Computed values

GW (G0W0@r2SCAN) predicts that monoclinic Sr2PdSn2O8 (space group C2/m, monoclinic) has a computed electronic band gap of 4.2 eV.
r²SCAN predicts that tetragonal TaNbFe (space group I4mm, tetragonal) has a NN Ta–Fe separation of 2.67 Å and a NN Nb–Fe separation of 2.69 Å.